orthorhombic dicalcium stannate in Pbam, sheared by +1.2% between the [100] and [010] axes | DFT-PBEsol | theoretical smallest direct gap: 2.841 eV [observed: unstrained Ca2SnO4 (Pbam): band gap 5.05 eV]
orthorhombic Bi4Mn2MgCa in Pmm2, at a pressure of 6 GPa | DFT-r2SCAN | volume: 24.1 Å3/atom
carbon, two-dimensional crystal, -1.5% uniaxial strain along the shortest lattice vector | GFN1-xTB (tight binding) | elastic strain energy: 6.522 meV per atom | uniaxial stress as force per unit width (positive for tension): -5.378 N/m
SrTi2ZrO6 in P4/mmm, at 12 GPa | DFT-PBE | volumetric change: -5.782 %
tetragonal SrK4Se2F2 in P4/mmm, under uniaxial strain of +1.2% in the [001] direction | PBE+D3(BJ) | volume: 36.4 Å3/atom
tetragonal tantalum digermanide in I4/mmm | DFT-PBEsol (remark: without LO-TO splitting) | maximum zone-center phonon frequency (no LO-TO splitting): 227 cm^-1
trigonal Au3NaSe2 in P-3m1 | DFT-r2SCAN | volume: 27.1 Å3/atom
tetragonal In3O4I in P4/mmm | MACE-MPA-0 (machine-learned potential) | volume: 16.8 Å3/atom
CaLuAl4Ge4 in P2/m | DFT-PBE | volume: 21.1 Å3/atom
monoclinic BiSb3Te6 in Cm, biaxial ε_∥ = +1%, (001) plane | PBE+D3(BJ) | a-axis length: 15.37 Å | b-axis lattice constant: 4.297 Å | lattice parameter c: 9.570 Å | density: 7.061 g cm⁻³ | avg. NN distance r_NN: 2.918 Å | shortest Sb–neighbor distance in the first coordination shell: 2.879 Å
iron monotelluride, two-dimensional crystal | HSE03 (remark: doubtful: this k-mesh is coarse for a metal) | work function: 4.94 eV
rock-salt hafnium monocarbide, under uniaxial strain of -1% in the [001] direction | MACE-MPA-0 (machine-learned potential) | volume: 12.5 Å3/atom
rutile zinc difluoride | DFT-PBE | static dielectric constant ε_0: 8.3
tetragonal Al8NiCuTi2 in P4/mmm | SevenNet-l3i5 (machine-learned potential) | bulk modulus B: 97 GPa
Li2NiIn in F-43m, on the lattice of Li2PdIn | DFT-PBEsol | density of states within about 0.2 eV of the Fermi energy: 0.498 states/eV per atom | average Fermi velocity: 6.422 10⁵ m/s | maximum local spin moment: 0.000 μB
rhombohedral SnGe5N8 in R-3m | DFT (LDA) | orientationally averaged effective hole mass (harmonic average): 0.811 m_0